Simulation summary

crystal & symmetry & case & theory & result \\
\hline
cubic MgV$_{4}$S$_{8}$(001) slab & F-43m & d$_{slab}$ = 4.9 Å & r2SCAN meta-GGA & specific surface energy 0.36 J/m2 \\
YPt$_{2}$Sn & - & (10-10) slab, t ≈ 12 Å, outermost Pt atoms replaced with Ni & r2SCAN meta-GGA & calculated VBM–CBM gap 0.00 eV \\